Computed values

[r²SCAN on r²SCAN+rVV10 geometries] uncovered (0001) face of ruthenium, surface Ru atom (bonded to H and 9 Ru; level with the adsorbate-free surface's top heavy atom; one of 2 alike) beside reacted MeCHO (split into C2H3O (on Ru) and H (on Ru)), adsorbate coverage of 0.99 per nm² (remark: other products may be lower): Ru Bader charge (ground state) = 0.03 e, Bader charge on Ru in the core-hole state, including the charge of the hole = -0.25 e